{"formula": "ZrN", "sg": "P63/mmc", "case": "ε_[1-100] = -2%, uniaxial", "xc": "DFT (r2SCAN)", "remark": "doubtful", "mean Fermi velocity ⟨v_F⟩ [10⁵ m/s]": 4.694}